Simulation summary

MgNi2Sb (Fm-3m) / derived from the RPA on formation and cohesion (on PBEsol's orbitals) / formation energy per magnesium atom in the random phase approximation -1.04 eV
magnesium cobalt silicide (MgCoSi) (Pnma, orthorhombic) / derived from the RPA on formation and cohesion (on PBEsol's orbitals) / formation energy per magnesium atom in the random phase approximation -1.00 eV